{"formula": "Ti2RuAl", "sg": "P4/mmm", "xc": "MACE-MPA-0 (machine-learned potential)", "formation energy from the elements [eV per atom]": -0.52}
{"formula": "Co2Ni3", "sg": "Immm", "xc": "LDA", "remark": "doubtful: it includes the strain energy of another functional's geometry", "formation energy from the elements [eV per atom]": 0.01}
{"formula": "defect chalcopyrite CdGa2Se4", "xc": "rSCAN", "remark": "doubtful: it includes the strain energy of another functional's geometry", "formation energy from the elements [eV per atom]": -0.75}
{"formula": "orthorhombic TaTiSi2", "sg": "Cmmm", "xc": "PBEsol", "remark": "doubtful: it includes the strain energy of another functional's geometry", "formation energy from the elements [eV per atom]": -0.44}
{"formula": "LaNbO4", "sg": "P2/c", "xc": "PBEsol", "formation energy from the elements [eV per atom]": -3.26}
{"formula": "Na2LiGaAs2", "sg": "Cmce", "xc": "PBE", "formation energy from the elements [eV per atom]": -0.56}
{"formula": "TiNb5W2C4", "sg": "Pm", "xc": "PET-OMat-S (machine-learned potential)", "formation energy from the elements [eV per atom]": -0.44}
{"formula": "orthorhombic ordered AlP0.5As0.5", "sg": "Pmn2_1", "xc": "PBE", "formation energy from the elements [eV per atom]": -0.56}
{"formula": "rhombohedral Ge2MoCrTe6", "sg": "R3", "case": "two-dimensional crystal, 1 monolayer", "xc": "SevenNet-l3i5 (machine-learned potential)", "remark": "doubtful: it includes the strain energy of another functional's geometry", "formation energy from the elements [eV per atom]": -0.14}
{"formula": "monoclinic TiSiO4", "sg": "C2", "xc": "r²SCAN", "remark": "doubtful: it includes the strain energy of another functional's geometry", "formation energy from the elements [eV per atom]": -3.09}
{"formula": "cubic Fe3W", "sg": "Fm-3m", "xc": "SCAN", "remark": "doubtful: it includes the strain energy of another functional's geometry", "formation energy from the elements [eV per atom]": 0.05}
{"formula": "monoclinic VNbC2", "sg": "C2/m", "xc": "PET-OMAD-S (machine-learned potential)", "formation energy from the elements [eV per atom]": -0.53}
{"formula": "cubic Na2PtH6", "sg": "Fm-3m", "xc": "SevenNet-l3i5 (machine-learned potential)", "formation energy from the elements [eV per atom]": -0.34}
{"formula": "rhombohedral Sn2ZrTiO6", "sg": "R3m", "xc": "PBEsol", "formation energy from the elements [eV per atom]": -2.46}
{"formula": "Nb2C", "sg": "P-3m1", "xc": "PET-MAD-S 1.6 (machine-learned potential)", "formation energy from the elements [eV per atom]": -0.61, "experimental value": "Nb2C (hexagonal): formation enthalpy -186.2 kJ/mol (298 K)"}
{"formula": "SnGeBi4Se8", "sg": "Cm", "xc": "PBE+D3(BJ)", "formation energy from the elements [eV per atom]": -0.37}